Computed values

Q: What does r2SCAN with HSE06's shift give for glassy Hf0.88Sr0.12O1.59N0.2 (remark: a learned potential made the glass)?
A: The calculated Tauc gap is 4.40 eV and the refractive index n at λ = 633 nm is 2.108.

Q: What does r2SCAN with HSE06's shift give for glassy Al2O3–Y2O3–SiO2–HfO2 (34.4 mol% Al2O3, 18.3 mol% Y2O3, 29 mol% SiO2, 18.3 mol% HfO2) (remark: a learned potential made the glass)?
A: The calculated Tauc gap is 5.98 eV and the refractive index n at λ = 633 nm is 1.772.

Q: What does r2SCAN with HSE06's shift give for amorphous Hf50La50 oxide (remark: a learned potential made the glass)?
A: The calculated Tauc gap is 5.41 eV and the refractive index n at λ = 633 nm is 2.064.

Task: estimate the r2SCAN with HSE06's shift result for amorphous In43Ge22Sn19Si16 oxide (remark: a learned potential made the glass).
Answer: calculated Tauc gap 2.91 eV and refractive index n at λ = 633 nm 1.923

Q: What does r2SCAN with HSE06's shift give for glassy Nb2O5–Ta2O5–ZrO2 (43.1 mol% Nb2O5, 29.3 mol% Ta2O5, 27.6 mol% ZrO2) (remark: a learned potential made the glass)?
A: The calculated Tauc gap is 4.19 eV and the refractive index n at λ = 633 nm is 2.170.

Task: estimate the r2SCAN with HSE06's shift result for amorphous Si38Mg31Y19Al12 oxynitride with 18% N (remark: a learned potential made the glass).
Answer: calculated Tauc gap 4.83 eV and refractive index n at λ = 633 nm 1.763

Q: What does r2SCAN with HSE06's shift give for amorphous Hf62La38 oxynitride with 27% N (remark: a learned potential made the glass)?
A: The calculated Tauc gap is 3.68 eV and the refractive index n at λ = 633 nm is 2.263.

Task: estimate the r2SCAN with HSE06's shift result for glassy La0.53Al0.29Sr0.18O1.1N0.21 (remark: a learned potential made the glass).
Answer: calculated Tauc gap 3.39 eV and refractive index n at λ = 633 nm 2.033

Q: What does r2SCAN with HSE06's shift give for glassy Ge16Sb21Se40S23 (at.%) (remark: a learned potential made the glass; this method failed a lab check: Tauc gap, between like materials)?
A: The calculated Tauc gap is 1.84 eV.

Q: What does r2SCAN with HSE06's shift give for glassy SnO2-In2O3 (molar ratio 75:25) (remark: a learned potential made the glass)?
A: The calculated Tauc gap is 2.11 eV and the refractive index n at λ = 633 nm is 2.098.

Task: estimate the r2SCAN with HSE06's shift result for amorphous Si57Y38Al5 oxide (remark: a learned potential made the glass).
Answer: calculated Tauc gap 6.39 eV and refractive index n at λ = 633 nm 1.701

Task: estimate the r2SCAN with HSE06's shift result for glassy HfO2–ZrO2–La2O3 (64.2 mol% HfO2, 32.1 mol% ZrO2, 3.6 mol% La2O3) (remark: a learned potential made the glass).
Answer: calculated Tauc gap 5.11 eV and refractive index n at λ = 633 nm 2.137

Q: What does r2SCAN with HSE06's shift give for glassy TiO2–Al2O3–Ta2O5 (61.1 mol% TiO2, 25.7 mol% Al2O3, 13.2 mol% Ta2O5) (remark: a learned potential made the glass)?
A: The calculated Tauc gap is 4.13 eV and the refractive index n at λ = 633 nm is 2.100.

Q: What does r2SCAN with HSE06's shift give for glassy Sb40Te29Se31 (at.%) (remark: a learned potential made the glass; this method failed a lab check: Tauc gap, between like materials)?
A: The calculated Tauc gap is 0.907 eV.

Task: estimate the r2SCAN with HSE06's shift result for glassy HfO2–MgO–Al2O3 (76.7 mol% HfO2, 19.7 mol% MgO, 3.6 mol% Al2O3) (remark: a learned potential made the glass).
Answer: calculated Tauc gap 5.63 eV and refractive index n at λ = 633 nm 2.023

Q: What does r2SCAN with HSE06's shift give for glassy HfO2–GeO2–Al2O3 (70.5 mol% HfO2, 25.9 mol% GeO2, 3.6 mol% Al2O3) (remark: a learned potential made the glass)?
A: The calculated Tauc gap is 5.40 eV and the refractive index n at λ = 633 nm is 1.975.

Task: estimate the r2SCAN with HSE06's shift result for amorphous Ti38Ge33Ta29 oxide (remark: a learned potential made the glass).
Answer: calculated Tauc gap 4.44 eV and refractive index n at λ = 633 nm 2.011

Q: What does r2SCAN with HSE06's shift give for amorphous Hf55Al33Si12 oxide (remark: a learned potential made the glass)?
A: The calculated Tauc gap is 5.70 eV and the refractive index n at λ = 633 nm is 1.905.

Task: estimate the r2SCAN with HSE06's shift result for glassy SiO2–Li2O–Na2O (77.3 mol% SiO2, 15.3 mol% Li2O, 7.4 mol% Na2O) (remark: a learned potential made the glass).
Answer: calculated Tauc gap 6.36 eV and refractive index n at λ = 633 nm 1.495

Task: estimate the r2SCAN with HSE06's shift result for glassy Ge11Sb40Te49 (at.%) (remark: a learned potential made the glass; this method failed a lab check: Tauc gap, between like materials).
Answer: calculated Tauc gap 0.526 eV

Task: estimate the r2SCAN with HSE06's shift result for glassy Nb2O5–Al2O3–La2O3–SiO2 (44.9 mol% Nb2O5, 34.6 mol% Al2O3, 7.5 mol% La2O3, 13.1 mol% SiO2) (remark: a learned potential made the glass).
Answer: calculated Tauc gap 4.39 eV and refractive index n at λ = 633 nm 1.970

Q: What does r2SCAN with HSE06's shift give for glassy SiO2–B2O3–ZrO2 (70.1 mol% SiO2, 13 mol% B2O3, 16.9 mol% ZrO2) (remark: a learned potential made the glass)?
A: The calculated Tauc gap is 6.04 eV and the refractive index n at λ = 633 nm is 1.566.

Task: estimate the r2SCAN with HSE06's shift result for amorphous Hf37Zr36Ta27 oxide (remark: a learned potential made the glass).
Answer: calculated Tauc gap 4.95 eV and refractive index n at λ = 633 nm 2.142

Task: estimate the r2SCAN with HSE06's shift result for glassy Al2O3–Nb2O5–TiO2 (54.7 mol% Al2O3, 16.2 mol% Nb2O5, 29.1 mol% TiO2) (remark: a learned potential made the glass).
Answer: calculated Tauc gap 4.23 eV and refractive index n at λ = 633 nm 1.974